Calculated properties

| compound | space group | system | functional | remark | result |
|---|---|---|---|---|---|
| MoRu5Co | P3m1 | Cu substituting for Ru (site 4 of 10), 3.33% Cu | N12 | doubtful: the cells may be in different spin or electronic states, so their differences needn't come from the stated change | density of states within about 0.4 eV of the Fermi level 1.048 states/eV per atom; spin polarisation near the Fermi level -0.28 %; net spin moment of the cell 2.458 μB; largest spin moment on one atom 0.974 μB |
| trigonal Se2Te4Zr3 | #164 | As_Se, 1 in 8 | r²SCAN | - | density of states within about 0.4 eV of the Fermi level 0.224 states/eV per atom |
| monoclinic Br4NbORb | #5 | Sr_Rb, 1 in 4 | r2SCAN+rVV10 | - | substitution energy -1.7 eV |
| La5NS4 | I4/mmm | (110) surface, 8.6 Å film | r²SCAN | - | work function 2.0 eV |
| monoclinic AgGaMg2SSe3 | #8 | - | HSE | - | volume 25 Å³ per atom |
| BaMgAu2 | - | (11-20) film, about 14 Å thick (on the ordered crystal's own axes), with Pd for the outermost Au | HSE | - | work function 3.0 eV |
| monoclinic Ga2STe | #8 | Ga_S^{0} (site 3 of 3), 36-atom cell, from the pure elements | LDA | doubtful: it includes the strain energy of another functional's geometry | formation energy 3.0 eV |
| triclinic AuNaPbTe2 | #2 | Pb_i^{0}, 30-atom cell, from the pure elements | LDA | doubtful: it includes the strain energy of another functional's geometry | formation energy 0.9 eV |
| rhombohedral AlP3 | #166 | (11-20) surface plane, 10.6 Å film | r²SCAN | - | mean distance to the nearest neighbour 2.272 Å; distance between the film's outermost nuclei 10.48 Å; shortest distance between two atoms 2.202 Å |
| orthorhombic Cu3S4Sb | #31 | - | vdW-DF3-opt2 | - | density of states within about 0.4 eV of the Fermi level 0.276 states/eV per atom |
| orthorhombic CrS3Sb | #62 | (001) surface plane, 6.3 Å film | GGA-PBEsol | - | largest spin moment on one atom 2.749 μB |
| tetragonal Ga6Sn | #125 | (101) surface plane, 9.4 Å film | SCAN+rVV10 | - | density of states within about 0.2 eV of the Fermi level 0.409 states/eV per atom |